[r2SCAN+U] Sr₃WO₆ (strontium tungsten oxide) [P1, No. 1]: net spin moment = 0.0 μ_B/atom
[DFT (r2SCAN)] Ti-Pd-Pb compound TiPdPb [Fmm2, No. 42], (111) surface (remark: may be polar): γ_surf = 1.3 J/m2
[DFT (r2SCAN)] Tl2HgS2 [P-1]: cell volume per atom = 29 Å^3/atom
[G₀W₀@r2SCAN] LiIn₂S₄ (lithium indium sulfide) [Fd3̄m, No. 227], start: r²SCAN: quasiparticle renormalization factor Z at EF from G₀W₀ on top of r²SCAN = 0.57, quasiparticle band narrowing at the Fermi energy (G₀W₀ on top of r²SCAN) = 0.00 %, occupied bandwidth from G₀W₀ on top of r²SCAN = 5.44 eV
[DFT (r2SCAN)] CuMgVO₄(OH) [P2₁2₁2₁, No. 19], temperature: 300 (remark: without scattering by spins): highest principal lattice thermal conductivity (LTC) at 300 K from an r2SCAN phonon BTE calculation = 2.00 W/m-K, isotope-pure κph at T = 300 K, averaged over directions (BTE, r2SCAN) = 1.68 W/m-K, lattice thermal conductivity along the a axis at 300 K from the Boltzmann transport equation with r2SCAN = 1.57 W/m-K, component of the lattice thermal conductivity tensor along b at 300 K (DFT-r2SCAN, BTE) = 2.00 W/m-K, lattice thermal conductivity along the c axis at 300 K (BTE, r2SCAN) = 1.43 W/m-K
[hybrid DFT (HSE06)] Li₃In₂GaTe₆ (lithium indium gallium telluride) [I4̄2d, No. 122]: calculated smallest direct gap = 2.36 eV
[r2SCAN+U] LiBa₄CrRe₂O₁₂ [R3̄m, No. 166]: ΔHf = -2.6 eV/atom
[DD-r2SCANH with spin-orbit coupling] BeGaNS [P3m1, No. 156]: bandgap difference (lowest direct − fundamental, DD-r2SCANH) = 0.00 eV
[DFT-PBEsol] Y₄ZrRuRhN [C2, No. 5], (301̄) surface: γ_surf = 1.4 J/m2
[r2SCAN+rVV10] MgHgSn₂P₄ (magnesium mercury tin phosphide) [I4̄, No. 82]: shear elastic modulus = 30 GPa, Young's modulus = 79 GPa
[DFT (r2SCAN)] Pa-Fe-Co compound Pa₂Fe₃Co [Cmcm, No. 63]: shear elastic modulus = 44 GPa, Young's modulus = 118 GPa
[DFT (r2SCAN)] (B₄P₅H₂₀)(BF₄) [P1, No. 1], (011) surface: γ_surf = 0.1 J/m2